Calculated properties

## Ra, film, in (110) orientation,, about 11 Å thick, with molybdenum in place of the outermost radium
PBEsol results
density of states within about 0.2 eV of the Fermi energy: 0.936 states/eV per atom
spin polarization around the Fermi energy: -61.56 %
highest spin moment of any atom: 4.099 μB